DFT results

| formula | space group | method | remark | result |
|---|---|---|---|---|
| LuZr3In2 | P-3m1 | HSE06 hybrid DFT | - | calculated band gap 0.00 eV |
| La6InAgZn4 | I4/mmm | HSE06 hybrid DFT | without LO-TO splitting | highest zone-center phonon 132 cm-1 |
| Ta10NbV | C2/m | PET-OMat-S (machine-learned potential) | - | lowest optical phonon at the zone centre (negative if imaginary) 73.12 cm⁻¹ |
| GaNbO4 | C2/m | DFT (PBEsol) | without LO-TO splitting | highest zone-center phonon 909 cm-1 |